Simulation summary

Formula	Symmetry	System	Method	Remark	Result
MoGeSi	I4mm, tetragonal	-1.5% uniaxial strain along [001]	MACE-MPA-0 (machine-learned potential)	-	energy relative to the unstrained cell 3.588 meV/atom; uniaxial stress, positive in tension -5.332 GPa
Fe3RhN	Pm-3m, cubic	+1.6% biaxial strain in the (111) plane, other dimensions held	MACE-MPA-0 (machine-learned potential)	-	energy relative to the unstrained cell 6.470 meV/atom; mean in-plane stress, positive in tension 5.595 GPa
HfTe5 (hafnium pentatelluride)	-	atomically thin sheet, -1.5% biaxial strain in its plane	DFT (r2SCAN)	doubtful	energy relative to the unstrained cell 4.720 meV/atom
Sr3ZrTi2O9	P4/mmm, tetragonal	+1.5% biaxial strain in the (001) plane	PET-OMAD-S (machine-learned potential)	-	energy relative to the unstrained cell 6.308 meV/atom; mean in-plane stress, positive in tension 5.188 GPa
Ge2BiSbTe5	R3m, rhombohedral	-1.5% biaxial strain in the (0001) plane	DFT (LDA)	-	energy relative to the unstrained cell 3.348 meV/atom; mean in-plane stress, positive in tension -1.135 GPa
Rb3Cl2Br	P-6m2, hexagonal	+2.4% uniaxial strain along [0001], other dimensions held	MACE-MPA-0 (machine-learned potential)	-	energy relative to the unstrained cell 2.261 meV/atom; uniaxial stress, positive in tension 0.771 GPa
4H-silicon carbide	P63mc, hexagonal	+1% uniaxial strain along [0001]	EDIP (force field)	-	energy relative to the unstrained cell 1.300 meV/atom; uniaxial stress, positive in tension 4.041 GPa
TaNbMo2	Pmmm, orthorhombic	+1.5% shear strain between [010] and [001]	PET-OMat-S (machine-learned potential)	-	energy relative to the unstrained cell 0.989 meV/atom; shear stress 1.252 GPa